Calculated properties

formula & symmetry & case & functional & result \\
\hline
Ga2Al2P3As & Fmm2, no. 42 & - & MACE-MPA-0 (machine-learned potential) & maximum zone-centre vibrational frequency of the computational cell 410.3 cm^-1 \\
PdLaSb & F-43m, no. 216 & - & PBEsol & min. optical phonon freq. at Γ (imag. as negative) 113.8 cm^-1 \\
In2Pb3O5Se & P4/mmm, no. 123 & - & HSE06 & density 8.853 g/cm³; mean nearest-neighbor separation 2.369 Å; a-axis length 4.158 Å; c 10.96 Å; Pb-site bond distance averaged over the first neighbor shell 2.864 Å \\
Sn4SrSe5 & Immm, no. 71 & -3% strain along the [010] axis, no transverse cell relaxation & HISS & calculated band gap 0.42 eV \\